Within SevenNet-0 (machine-learned potential), monoclinic CGaW2 (Cm, No. 8) is found to have a V/N of 13.4 Å^3/atom.

Within LDA, monoclinic CaCdMgSb2 (Cm, No. 8) is found to have a V/N of 26.6 Å^3/atom.

Within MACE-MPA-0 (machine-learned potential), tetragonal CoSiSr (P4/nmm, No. 129) is found to have a V/N of 22.6 Å^3/atom.

HgCdSeTe (I212121) was studied in LDA, where its V/N equals 30.3 Å^3/atom.